Calculated properties

DFT (r2SCAN) predicts that cubic ZrCo2Zn (Fm-3m, no. 225) has a formation energy from the elements of -0.2 eV/atom.
DFT (PBEsol) predicts that hexagonal TiTaMn4 (P63mc, no. 186) has a bulk modulus K of 261 GPa.
DFT (r2SCAN) predicts that trigonal calcium sulfate (CaSO4) (P3121, no. 152) has a bulk modulus K of 66 GPa. Experiment gives CaSO4 (anhydrite, Cmcm) a bulk modulus of 54 GPa.
DFT (r2SCAN) gives the orthorhombic MnCoB(100) surface (Pmma, no. 51) a WF of 4.3 eV.
DFT (r2SCAN) gives orthorhombic NbNiC (Pmma, no. 51) a mass per unit volume of 7.99 g cm⁻³, a decomposition energy ΔEd (compound minus competing phases) of 73 meV atom⁻¹, an atomisation energy per atom of 6.61 eV/atom and a total DOS at the Fermi energy of 0.53 per eV per atom.
DFT (r2SCAN) gives trigonal Mg3Rh2H12 (P-3, no. 147) (remark: the crystal is unstable) a H2 release energy of 0.07 eV per molecule.
r2SCAN fit to orders, Monte Carlo predicts that lanthanum orthoferrite (LaFeO3) (transition: Néel) has a T_N from exchange constants fitted to spin-configuration energies of 780 K. In experiments on LaFeO3 (Pnma), the Néel temperature is 738 K (orthorhombic distorted perovskite, canted antiferromagnet, printed as Curie temperature).
r2SCAN+rVV10 predicts that Cd2Ga3P3Se2 (P21) has a mass per unit volume of 4.92 g cm⁻³, a decomposition energy ΔEd (compound minus competing phases) of 38 meV atom⁻¹ and an atomisation energy per atom of 3.34 eV/atom.
r2SCAN+rVV10 predicts that orthorhombic ZnRuF7 (P212121, no. 19) has a calculated band gap Eg of 2.0 eV.
DFT (r2SCAN) gives the hexagonal Be4SiN4(0001) surface (P63mc, no. 186) (remark: may be polar) a γ_surf of 2.3 J/m2.
DFT (r2SCAN) predicts that WReC2 (P-6m2) has a formation energy from the elements of 0.0 eV/atom.
DFT (r2SCAN) gives tetragonal Pd8Si (P4/mmm, no. 123) (remark: the magnetic order is undecided) a net spin moment of 0.1 μ_B/atom.